Computed values

With r2SCAN+D3(BJ)-ATM, we obtain for Mg3InGaO6 [#160] (remark: doubtful) a reciprocal of the direction-averaged inverse hole effective mass of 2.215 m_e.
Calculations on Ca3Mg2Cu2P4 [#164] with DFT-PBEsol (remark: doubtful: the gap is so narrow that the bands may be inverted) yield a reciprocal of the direction-averaged inverse hole effective mass of 0.198 m_e.
Calculations on CaMg7Se8 [#216] with DFT-r2SCAN (remark: doubtful) yield a reciprocal of the direction-averaged inverse hole effective mass of 0.957 m_e.
With DFT-PBEsol, we obtain for Ca2PdPtH8 [C2/m] a reciprocal of the direction-averaged inverse hole effective mass of 0.569 m_e, an isotropic shear modulus μ (Hill approximation) of 18.74 GPa, an aggregate Young's modulus Y (VRH) of 49.75 GPa, a frequency of the highest optical mode at Γ in the computed cell of 2095 cm⁻¹, an energy of mixing ΔE_mix (reference states: CaPtH4 and CaPdH4, both in space group Immm) of 0.199 meV per atom and a ν_H of 0.327.
Calculations on AgSc2AsSe2 [I-4m2] with r2SCAN+SOC yield a reciprocal of the direction-averaged inverse hole effective mass of 1.009 m_e.
With DFT-PBEsol, we obtain for RbMgAuS2 [#67] (remark: doubtful) a reciprocal of the direction-averaged inverse hole effective mass of 0.430 m_e.
Calculations on scandium vanadate [#13] with DFT (LDA) (remark: doubtful) yield a reciprocal of the direction-averaged inverse hole effective mass of 1.370 m_e.
Calculations on RbZnSb [#194] with DFT-PBEsol yield a reciprocal of the direction-averaged inverse hole effective mass of 0.081 m_e, an isotropic shear modulus μ (Hill approximation) of 18.91 GPa, an aggregate Young's modulus Y (VRH) of 46.18 GPa, a C11 of 80.98 GPa and a C12 of 25.00 GPa.
With optB86b-vdW, we obtain for LuInV2O8 [#82] (remark: doubtful) a reciprocal of the direction-averaged inverse hole effective mass of 2.404 m_e.
With rev-vdW-DF2, we obtain for CsRbCd2P2 [#99] a reciprocal of the direction-averaged inverse hole effective mass of 0.470 m_e.
Calculations on Ga2Al3P3N2 [#160] with DFT-HSE06 (remark: doubtful: the gap is so narrow that the bands may be inverted) yield a reciprocal of the direction-averaged inverse hole effective mass of 0.308 m_e.
Calculations on NaIrS2 [#160] with HLE17 yield a reciprocal of the direction-averaged inverse hole effective mass of 1.225 m_e.
Calculations on ScIn2N3 [#156] with DFT-PBEsol (remark: doubtful) yield a reciprocal of the direction-averaged inverse hole effective mass of 0.711 m_e.
Calculations on MgSnTeO6 [#149] with SCAN+rVV10 (remark: doubtful) yield a reciprocal of the direction-averaged inverse hole effective mass of 3.319 m_e.
With DFT-PBEsol, we obtain for LaMnBiO6 [#149] (remark: not the ground state; doubtful) a reciprocal of the direction-averaged inverse hole effective mass of 2.960 m_e.
With DFT-PBEsol, we obtain for CsSbS2 [#166] a reciprocal of the direction-averaged inverse hole effective mass of 0.610 m_e, an isotropic shear modulus μ (Hill approximation) of 24.09 GPa, an aggregate Young's modulus Y (VRH) of 60.83 GPa, a C11 of 73.77 GPa and a C12 of 19.67 GPa.
Calculations on BaCu2Te2 [#164] with DFT (LDA) yield a reciprocal of the direction-averaged inverse hole effective mass of 0.199 m_e.
Calculations on Cs2KI3 [P-3m1] with MS0 yield a reciprocal of the direction-averaged inverse hole effective mass of 1.601 m_e.
With DFT-PBEsol, we obtain for Rb2TlPO4 [#121] (remark: doubtful) a reciprocal of the direction-averaged inverse hole effective mass of 2.870 m_e.
Calculations on LiYTe2 [#164] with SCAN+rVV10 yield a reciprocal of the direction-averaged inverse hole effective mass of 0.339 m_e.
Calculations on In2GeI4 [#12] with DFT-PBEsol yield a reciprocal of the direction-averaged inverse hole effective mass of 0.343 m_e, an isotropic shear modulus μ (Hill approximation) of 7.26 GPa, an aggregate Young's modulus Y (VRH) of 18.76 GPa, a ν_H of 0.291 and a polycrystalline P-wave velocity of 2.135 km/s.
Calculations on K2YBiS4 [#10] with DFT-PBEsol (remark: doubtful) yield a reciprocal of the direction-averaged inverse hole effective mass of 0.864 m_e.
Calculations on Al6PAs2Sb3 [P3m1] with DFT (LDA) (remark: doubtful: the gap is so narrow that the bands may be inverted) yield a reciprocal of the direction-averaged inverse hole effective mass of 0.249 m_e.
Calculations on Na2CaPbBr6 [#146] with DFT (LDA) (remark: doubtful) yield a reciprocal of the direction-averaged inverse hole effective mass of 2.076 m_e.
Calculations on Mg2CdZnTeSe3 [Pmm2] with vdW-DF3-opt1 (remark: doubtful) yield a reciprocal of the direction-averaged inverse hole effective mass of 0.319 m_e.
Calculations on LaPbSbO6 [#149] with PBEsol+D3(BJ) (remark: doubtful) yield a reciprocal of the direction-averaged inverse hole effective mass of 2.924 m_e.
Calculations on ZnHgIn2F10 [#2] with DFT-PBEsol yield a reciprocal of the direction-averaged inverse hole effective mass of 3.409 m_e, an isotropic shear modulus μ (Hill approximation) of 15.57 GPa, an aggregate Young's modulus Y (VRH) of 40.75 GPa, a frequency of the highest optical mode at Γ in the computed cell of 547.0 cm⁻¹, a ν_H of 0.308 and a polycrystalline P-wave velocity of 3.195 km/s.
Calculations on Ba2La2Cu2S4TeSe [Amm2] with vdW-DF2 (remark: doubtful) yield a reciprocal of the direction-averaged inverse hole effective mass of 0.818 m_e.
Calculations on PNSe [I212121] with DFT-r2SCAN yield a reciprocal of the direction-averaged inverse hole effective mass of 0.910 m_e.
With TASK, we obtain for ScYN2 [#25] a reciprocal of the direction-averaged inverse hole effective mass of 0.383 m_e.
With SG4, we obtain for ZnHfO3 [#161] a reciprocal of the direction-averaged inverse hole effective mass of 2.713 m_e.
Calculations on Li2HfBr6 [R-3] with DFT-r2SCAN yield a reciprocal of the direction-averaged inverse hole effective mass of 1.419 m_e and a frequency of the highest optical mode at Γ in the computed cell of 268.4 cm⁻¹.